Calculated properties

According to HSE06 on r2SCAN geometries, an O atom (bonded to 2 In and 2 Zn; 3.12 Å from the defect) at an O vacancy (charge 0; the missing O was bonded to 1 In and 2 Ga; nearest metals Ga at 1.6 Å, Ga at 1.8 Å, In at 2.3 Å, Zn at 2.9 Å and Zn at 3.0 Å) in amorphous InGaZnO4 (a-InGaZnO4) (remark: such values missed their lab check; a learned potential made the glass) has a quadrupole coupling C_Q of ¹⁷O of 2.12 MHz.